DFT results

Formula  Case  Functional  Remark  Quadrupole coupling C_Q of ¹¹⁵In [MHz]
low-density amorphous InGaZnO₄ (5.24 g/cm³)  In atom (bonded to 5 O; 3.72 Å from the defect) at an O vacancy holding two H (charge 0; as two H on metals; the missing O was bonded to 2 Ga and 1 Zn; nearest metals Ga at 1.7 Å, Ga at 1.9 Å, Zn at 3.4 Å, In at 3.9 Å and Ga at 4.1 Å)  HSE06 on r2SCAN geometries  such values missed their lab check, which had only other elements; a learned potential made the glass  151
In-Ga-Zn oxide (amorphous, 5:1:6 metal atomic ratio)  In atom (bonded to 5 O at 2.08 to 2.26 Å), sample 2, generated by quenching, no defect introduced  r2SCAN with semicore states  such values missed their lab check, which had only other elements; a learned potential made the glass  242
In-Ga-Zn oxide (amorphous, 4:2:3 metal atomic ratio)  In atom (bonded to 7 O; to 6 O without the defect; 2.84 Å from the defect) at interstitial H (charge +1; as a hydroxyl; nearest metals In at 2.7 Å, Ga at 2.7 Å, In at 2.8 Å, In at 2.8 Å and Ga at 3.2 Å)  LAK on r2SCAN geometries  such values missed their lab check, which had only other elements; a learned potential made the glass  -202
amorphous In-Ga-Zn oxide (In:Ga:Zn = 3:1:2)  In atom (bonded to 5 O; 3.98 Å from the defect) at an O vacancy (charge 0; the missing O was bonded to 2 In, 1 Ga and 1 Zn; nearest metals In at 1.5 Å, In at 1.7 Å, Ga at 2.3 Å, Zn at 2.9 Å and Ga at 3.4 Å)  HSE06 on r2SCAN geometries  such values missed their lab check, which had only other elements; a learned potential made the glass; includes a lasting rearrangement of the glass  -239